First-principles data

unpassivated (100) surface of silicon with p(2×2)-ordered asymmetric dimers, etch step PF3(g) → F (on 1 Si) + PF2 (on 1 Si) (PF3 breaking its P-F bond), 1.18 nm² surface cell by HSE06-D3(BJ)//r2SCAN+rVV10 (remark: not checked against measurements; a higher saddle may lie on the way; its electronic state is in doubt) => reverse barrier 1.42 eV